Calculated properties

Rh(111) substrate with a pseudomorphic Nb coating; rev-vdW-DF2 (remark: the same calculation in r2SCAN+rVV10 missed its lab check on wetting; the program warned about an electronic state); binding energy per atom of the first monolayer against free atoms (positive if bound) 7.27 eV
a-HfO2 with a surface OH coverage of 6.7 per nm², reaction O-H* + HfCl4 → O-HfCl3* + HCl at a full inhibitor layer of butanethiol (bound by BuSH + OH* → C4H9S* + H2O; 3.3 per nm²), less one molecule per cell,, 1.19 nm² slab cell, gas phase at 10 Pa; transition-state theory on r2SCAN+rVV10 (remark: not checked against measurements; an unconfirmed saddle; one patch of a glass that a learned potential made; with estimated vibrations); Arrhenius activation energy of the reaction from the adsorbed state (250 °C) 0.85 eV; log10 of the prefactor of the reaction from the adsorbed state in s⁻¹ (250 °C) 13.1; log10 of the rate constant of the reaction from the adsorbed state in s⁻¹ (250 °C) 4.9; log10 of the reverse rate constant in s⁻¹ (250 °C) 9.0; log10 of the reaction probability per collision (250 °C) 0.0